Simulation summary

compound & symmetry & system & theory & result & lab value \\
\hline
RbCuF$_{4}$ & I4/mcm & spin-restricted & r2SCAN & calculated density 3.64 g cm⁻³; cohesive energy 3.50 eV atom⁻¹ & - \\
La3NbSb5 & P63/mcm & - & r2SCAN+rVV10 & calculated density 7.47 g cm⁻³; ΔE vs. competing phases 42 meV/atom; cohesive energy 4.80 eV atom⁻¹; DOS at the Fermi level 0.42 per eV per atom & - \\
Cd$_{2}$Al$_{2}$Te$_{5}$ & C2 & - & r2SCAN & calculated density 5.04 g cm⁻³; ΔE vs. competing phases 13 meV/atom; cohesive energy 2.86 eV atom⁻¹ & - \\
NaMoF$_{4}$ & P2$_{1}$/c & - & r2SCAN+U & calculated density 3.84 g cm⁻³; ΔE vs. competing phases 5 meV/atom & - \\
CoO6Pb2Ta & Fm-3m & - & r2SCAN & calculated density 10.41 g cm⁻³; cohesive energy 5.42 eV atom⁻¹ & - \\
EuCuP & I4$_{1}$md & - & r2SCAN & calculated density 7.07 g cm⁻³; ΔE vs. competing phases 28 meV/atom; cohesive energy 4.15 eV atom⁻¹; DOS at the Fermi level 0.68 per eV per atom & - \\
Na$_{5}$Al$_{4}$F$_{17}$ & Imm2 & - & r2SCAN & calculated density 2.91 g cm⁻³; cohesive energy 4.88 eV atom⁻¹ & - \\
NO2 & R3m & - & r2SCAN+D4 & calculated density 2.00 g cm⁻³ & NO2 (solid, Im-3): density = 1.979 g/cm³ (78 K) \\
RbKGa$_{3}$ & I4/mmm & - & r2SCAN & calculated density 3.90 g cm⁻³; ΔE vs. competing phases 6 meV/atom; cohesive energy 2.24 eV atom⁻¹ & - \\
BiNi$_{2}$BP$_{2}$O$_{10}$ & P2$_{1}$/m & - & r2SCAN+U & calculated density 5.39 g cm⁻³; ΔE vs. competing phases -7 meV/atom & BiNi2BP2O10 (phase not stated): density = 5.37 g/cm³ (single crystal, calculated from X-ray cell) \\
delafossite AgTaN2 & R-3m & - & r2SCAN & calculated density 9.79 g cm⁻³; ΔE vs. competing phases 232 meV/atom; cohesive energy 5.72 eV atom⁻¹ & - \\
LaIr$_{3}$Si$_{2}$ & P6/mmm & - & r2SCAN & calculated density 12.72 g cm⁻³; ΔE vs. competing phases 25 meV/atom; cohesive energy 6.78 eV atom⁻¹; DOS at the Fermi level 0.31 per eV per atom & - \\
full-Heusler LuCo$_{2}$Sn & - & - & r2SCAN & calculated density 10.62 g cm⁻³; ΔE vs. competing phases 57 meV/atom; cohesive energy 4.55 eV atom⁻¹; DOS at the Fermi level 0.25 per eV per atom & - \\
NaTlZn$_{2}$F$_{6}$ & P4/mmm & - & r2SCAN+rVV10 & calculated density 6.00 g cm⁻³; ΔE vs. competing phases 40 meV/atom; cohesive energy 3.77 eV atom⁻¹ & - \\
Mn$_{2}$CrBr$_{2}$Cl$_{4}$ & P2$_{1}$/c & - & r2SCAN+U+rVV10 & calculated density 3.67 g cm⁻³ & - \\
Cs2RbYF6 & P-1 & - & r2SCAN & calculated density 3.69 g cm⁻³; ΔE vs. competing phases 22 meV/atom; cohesive energy 4.70 eV atom⁻¹ & - \\